DFT results

Ba-La compound BaLa3 (space group R-3m), (10-10) surface plane, 10.8 Å slab | DFT-r2SCAN | average nearest-neighbor distance ⟨dNN⟩ 3.610 Å | slab thickness between the outermost nuclei 10.98 Å | minimum atomic pair distance r_min 3.377 Å